Simulation summary

SrPtAl4 (space group Pmma), (211) surface by r²SCAN => surface energy σ 1.01 J/m²
Ca3BN3 (space group P4/mmm, #123) by HSE => computed minimum vertical gap between the valence and conduction bands 1.34 eV
AlPdO4 (space group Cmmm, #65) by r²SCAN => bulk modulus K 213 GPa
ordered Mg1.5Hg0.5OF2 (space group C2/m, #12) by HSE => net magnetization 0.00 μB/atom
OsPd11Au4Sn16 (space group C2/m), (11-1) surface by r²SCAN => surface energy σ 0.94 J/m²
Rh2Mn2Sb (space group P-3m1, #164) by r²SCAN => average volume per atom 17.4 Å³/atom
Ag2CuTi (space group P4/nmm, #129) by r²SCAN => shear modulus 38 GPa, Young's modulus E 103 GPa
Ba24LiSb6I29 (201) surface (space group C2/m, #12) by r²SCAN => surface energy σ 0.14 J/m²
TiSiAs (space group P4/nmm), (001) surface by r²SCAN => work function φ 4.91 eV
Na3SF (space group Pm-3m, #221) by r²SCAN => E_form -1.90 eV per atom
TaLuBa2O6 (space group I4/m, #87) by r²SCAN => average volume per atom 14.8 Å³/atom
SnCa2Se3 (space group C2/c, #15) by DD-r²SCANH with spin-orbit coupling => computed E_gap 2.20 eV
Zr2TiPb2C2 (space group R-3m), (0001) surface, slab: large by learned potential, on a structure that it relaxed and DFT didn't => OH adsorption energy from a machine learning potential (structure relaxed with that potential, not DFT) 0.83 eV
Zr4Ru7Si2Sb2 (space group Cmm2) by GGA-PBEsol => mass density 9.40 g/cm³, signed distance to the hull of all other phases (positive above) 91 meV/atom, density of states at the Fermi level 0.14 per eV per atom
CsLi17VSb5S24 (space group P1) by r²SCAN+rVV10 => shear modulus 11 GPa, Young's modulus E 28 GPa
Hf6Ti2N9 (space group Immm), interstitial He by r²SCAN => binding energy (BE) of one additional He atom -0.77 eV, volume change on inserting one He atom 1.4 Å³, M_tot(host cell + one He atom) − M_tot(host cell) 0.00 μB